{"formula": "gas-phase reaction HfMe → Hf + Me", "xc": "PBE0-D3(BJ)", "remark": "not checked against measurements; spin-orbit coupling is treated only roughly", "bond-breaking enthalpy at 298 K [kJ mol⁻¹]": 264.3, "reaction entropy at 298 K and 1 bar [J/(mol K)]": 107}
{"formula": "clean Al(111) surface", "case": "O atom (bonded to Mo, and to Al of the surface; one of 2 alike) of intact adsorbed MoO2Cl2, coverage 0.91 per nm²", "xc": "r²SCAN on r²SCAN+rVV10 geometries", "remark": "partly dissociated, with a bond stretched by over 18%; at best metastable, as a reacted form is lower", "ground-state Bader charge of O [e]": -1.23, "atoms-in-molecules (AIM) charge on O with the core vacancy present and its charge counted [e]": -0.82, "Bader electrons gained by the adsorbate upon core-hole creation (overestimates the charge transfer)": 0.77, "difference between the highest and lowest initial-state O 1s shifts of like atoms [eV]": 0.32}
{"formula": "a free-standing (101) film of 8 cation layers cut from non-polar orthorhombic (Pbcn) ZrO2", "case": "indexed on a 5.0 × 5.6 × 5.2 Å cell, with 3 H2O taken up on each face per 41 Å² cell", "xc": "PBEsol on r²SCAN+rVV10 geometries", "remark": "the same calculation in r2SCAN+rVV10 missed its lab check; the Pbcn crystal isn't quite a minimum", "γ_surf (mean of both faces, relative to the crystal and free H2O at 0 K) [J/m2]": -0.23}
{"formula": "aq. reaction producing SiH₃(NH₂) + SiF₂(NH₂)₂ from HF + SiF(NH₂)₂(NHSiH₃)", "case": "undissociated molecules at 1 mol/L in pure water, no explicit solvent", "xc": "r²SCAN-D4/SMD//B3LYP-D4", "remark": "checked against only a few measurements; the continuum hydrates HF too weakly", "free energy of reaction ΔGr (T = 25 °C) [kJ mol⁻¹]": -81.5}
{"formula": "heavily molybdenum-doped β-Ga₂O₃ (C2/m) with dopants occupying 4.17% of the gallium sites (1.6×10²¹ atoms/cm³)", "case": "periodic array of neutral dopants, site beside 6 O, at the undoped r2SCAN lattice, no spin-orbit coupling", "xc": "HSE06 on r²SCAN geometries", "remark": "not checked against measurements", "calculated mean energy of the lowest majority-spin Mo d level in the gap (above the valence band edge) [eV]": 2.36, "calculated bottom of the lowest majority-spin Mo d level in the gap (above the valence band edge) [eV]": 2.33, "calculated top of the lowest majority-spin Mo d level in the gap (above the valence band edge) [eV]": 2.39, "filling of the lowest majority-spin Mo d level in the gap [%]": 100, "share on Mo of the lowest majority-spin Mo d level in the gap [%]": 81}
{"formula": "Al(Me-AMD)I2 adsorbed on Al/Co-terminated CoAl(110)", "case": "Me-amd: N,N'-dimethylacetamidinate", "xc": "r²SCAN+rVV10//rev-vdW-DF2", "remark": "the same calculation in rev-vdW-DF2 missed its lab check; an adsorbate has partly split; the slab's lower magnetic state isn't used", "surface binding energy of the adsorbate, Eb (negative if bound) [eV]": -3.85, "E_form (ref. Al(s), CH₄(g), NH₃(g), HI(g), H₂(g)) [eV]": -2.23}
{"formula": "Cu", "sg": "Fm3̄m", "case": "molybdenum as a solute on the (111) face, unreconstructed, with the A step (close-packed, with a square microfacet), on the vicinal (557) surface with terraces 12.4 Å wide, one Mo per 7.6 Å of step, with Mo in place of a top-layer Cu atom in the terrace's middle", "xc": "DFT-PBEsol", "remark": "converged only to about 0.04 eV", "WF shift vs. the pristine surface [eV]": 0.09}
{"formula": "gas-phase dissociative ionization e⁻ + HfCl4(PMe3) → HfCl4⁺ + PMe3 + 2 e⁻", "xc": "B2GP-PLYP-D3(BJ)//ωB97X-D3(BJ)", "remark": "not checked against measurements", "thermochemical threshold at 0 K [eV]": 12.62}
{"formula": "low-density a-SiO₂", "case": "one CO2 molecule, at one cell's bottleneck, in a ring of 12 Si and 12 O atoms, centred 2.91 Å from the nearest atom of the undisturbed glass, closest contact O to O 2.93 Å", "xc": "r²SCAN on r²SCAN+rVV10 geometries", "remark": "not checked against measurements; the glass is a bond-switching model; one of the path's saddles is unconfirmed, so the barrier may be too low; the top is approximate, as no saddle converged", "activation energy for permeation, from the gas phase to the top of the easiest path through the glass [eV]": -0.08, "diffusion barrier (highest point on the lowest-barrier path through the glass, relative to the lowest-energy site) [eV]": 0.11}
{"formula": "layered hexagonal Al₀.₈₃Sc₀.₁₇N doped with 33.3 cat% Ga, held flat", "case": "stress-free, one quasi-random Al24Ga16Sc8N48 cell", "xc": "DFT-r2SCAN", "remark": "not checked against measurements", "energy relative to the wurtzite-type (B4) structure [meV per formula unit]": 260.0}
{"formula": "CoCl₂ surface with (101̄4) orientation", "case": "reaction Co* + 2 Cl* + 2 THF(g) → Co vacancy + CoCl2(THF)2(g) at a top Co atom (originally bonded to 5 Cl), 1.49 nm² cell", "xc": "HSE06-D3(BJ)//r²SCAN+rVV10", "remark": "not checked against measurements", "energy of the overall reaction per atom removed [eV]": 1.06}
{"formula": "the gas-phase dissociative electron attachment e⁻ + SbOF2 → SbF2 + O⁻", "xc": "PBE0-D3(BJ)//ωB97X-D3(BJ)", "remark": "not checked against measurements", "thermochemical threshold at 0 K [eV]": 1.78}
{"formula": "amorphous In-Ga mixed oxide with a molar In-to-Ga ratio of 1:5", "case": "O atom (bonded to 1 In and 2 Ga at 1.79 to 2.15 Å), defect-free, quenched sample 1", "xc": "HSE06 on r²SCAN geometries", "remark": "such values missed their lab check; a learned potential made the glass", "¹⁷O NMR quadrupolar coupling parameter C_Q [MHz]": 5.72}
{"formula": "InGaZnO₄ with an amorphous structure", "case": "Ga atom (bonded to 4 O; 3.50 Å from the defect) at an O vacancy holding two H (charge +2; as one H on metal and a hydroxyl; the missing O was bonded to 1 Ga and 3 Zn; nearest metals Zn at 1.8 Å, Zn at 1.9 Å, Zn at 2.7 Å, Ga at 3.1 Å and In at 3.4 Å)", "xc": "HSE06 on r²SCAN geometries", "remark": "such values missed their lab check; a learned potential made the glass", "⁷¹Ga C_Q [MHz]": -11.8}
{"formula": "clean Re(0001) surface", "case": "etch step ClF3(g) → ClF (on 3 Re) + F (on 1 Re) + F (on 3 Re) (ClF3 breaking its Cl-F bond), 1.05 nm² cell", "xc": "r²SCAN+rVV10", "remark": "not checked against measurements", "energy change from the separated reactants to the product [eV]": -7.27}
{"formula": "ordered Ga₀.₁₂₅Al₀.₈₇₅N", "sg": "Cm", "case": "interstitial molybdenum, an ordered alloy, in the growth that favours it most, with chemical potentials relative to the elements of -0.16 eV for Mo", "xc": "r²SCAN with HSE06 band edges", "remark": "a lower state may be missing; the guest may have taken a host atom's site; an unsure finite-size correction; not checked against measurements", "E_f(q = +5, EF = E_VBM) [eV]": 0.23}